DFT results

(100) tetragonal TiNiSi surface in P4/nmm, 5.4 Å film
functional: DFT (LDA)
theoretical band-gap energy: 0.00 eV

(112̄0) rhombohedral ZrNbCN surface in R3m, 9.6 Å film
functional: DFT-PBEsol
work function φ: 3.28 eV

rhombohedral GaLu₃O₆ in R3
functional: PBE+D3
formation energy from the elements: -3.11 eV/atom

(100) orthorhombic ordered Ge₀.₅Si₀.₅O₂ surface in Cmmm, 15.3 Å film
functional: rigid-ion Morse (force field)
surface formation energy: 2.00 J/m²

Pd4GeSi in P-6, Ga substituting for Ge (site 3 of 3), 1 in 6
functional: DFT-PBE
ΔE_sub: -0.29 eV

antiperovskite Y₃TlC in Pm3̄m
functional: PET-MAD-S 1.6 (machine-learned potential)
mean atomic volume: 23.6 Å3/atom

orthorhombic MgAl₃B₈ in Pmmm, neutral interstitial C, 48-atom cell, from the pure elements
functional: PET-OMat-S (machine-learned potential)
E_f: 2.94 eV

(112̄0) rhombohedral GeSe surface, 11.7 Å film
functional: MACE-MPA-0 (machine-learned potential)
surface formation energy: 0.17 J/m²

tetragonal TiAl in P4/nmm
functional: DFT-r2SCAN
a: 2.831 Å
cell parameter along the c axis: 8.145 Å
density: 3.807 g/cm^3
mean nearest-neighbour distance: 2.830 Å
minimum interatomic distance: 2.828 Å
expt.: TiAl (γ, tetragonal, P4/mmm): density 3.84 g/cm³

monoclinic ordered MgSn₀.₂₅Si₀.₇₅N₂ in C2, neutral antisite Sn on the Mg sublattice (site 1 of 3), 32-atom cell, from the pure elements
functional: PBE+D3(BJ)
remark: doubtful: it includes the strain energy of another functional's geometry
E_f: 4.13 eV

GaVC2 in R3m, (11-20) surface, 9.9 Å film
functional: DFT-PBEsol
surface formation energy: 1.98 J/m²

AlCl₃, Se replacing Cl in a sheet, under +1% of biaxial strain in its plane, 16.7% Se
functional: PBEsol+D3(BJ)
remark: doubtful
E_vac − E_CBM: 6.29 eV

trigonal CdZn₅O₆ in P3m1, Cu replacing Zn (site 1 of 5), 1 in 15
functional: PBE+U
net magnetic moment of the simulation cell (spin only): 1 Bohr magnetons
maximum atom-resolved spin moment: 0.746 Bohr magnetons

TiGaO3 in R3c
functional: DFT-HSE06
maximum atom-resolved spin moment: 0.705 Bohr magnetons

triclinic In₅AlP₆ in P1, neutral antisite Al on the In sublattice (site 3 of 5), 24-atom cell, from the pure elements
functional: PW91
remark: doubtful: it includes the strain energy of another functional's geometry
E_f: -1.10 eV

(100) orthorhombic Si₃CGe₂ surface in Imm2, 3.6 Å film
functional: DFT-PBEsol
ionization potential: 5.04 eV